compound & space group & case & theory & remark & result \\
\hline
trigonal titanium tantalum niobium carbide (TiTa$_2$Nb$_5$C$_4$) & #156 & Sc atom occupying a Ti lattice site, 1 out of 4 & r²SCAN & - & substitution energy E$_{sub}$ 0.73 eV \\
monoclinic Cu$_{12}$Al$_3$Ag intermetallic & #12 & - & PBEsol & doubtful: it relaxed to a cell whose proportions differ from the given one's by over 8% & V/N 12.2 Å3/atom \\
tetragonal yttrium lutetium copper carbide (Y$_3$LuCu$_4$C$_4$) & #121 & - & PET-OMat-S (machine-learned potential) & - & S-wave velocity of the polycrystalline material 2.959 km s⁻¹; Debye characteristic temperature from elastic data 392.6 K \\
tetragonal Fe$_5$PtPd$_3$Ni intermetallic & #99 & (110) facet, 5.6 Å thick film & PET-OMat-S (machine-learned potential) & - & surface energy per unit area 1.97 J/m² \\
SnGeBi4Te8 & P2/m & sheet, 1 layer & rVV10 & - & electron effective mass 0.10 m_0 \\
tetragonal scandium hafnium antimonide (ScHfSb) & #129 & W atom occupying a Sc lattice site, 1 out of 8 & BLYP & doubtful: it includes the strain energy of another functional's geometry & substitution energy E$_{sub}$ 2.87 eV \\
tetragonal VIr$_2$ intermetallic & #141 & - & PBEsol & - & V/N 13.6 Å3/atom \\
orthorhombic Pt$_2$SnBi intermetallic & #59 & - & MS-PBEl & doubtful: it includes the strain energy of another functional's geometry & ΔH$_f$ -0.45 eV atom⁻¹ \\